PET-MAD-S 1.6 (machine-learned potential) run on Al2In2SbTe3 (space group Imm2) (remark: doubtful: the cell and its end members may not have kept one structure) finished: energy of mixing from In4SbTe3 and Al4SbTe3 in the I4/mmm structure = 25.32 meV/atom